First-principles data

DFT-PBE run on Ti2MoCo2Si3 (Cmcm) finished: average distance d_avg from Mo to the 15 nearest atoms = 2.908 Å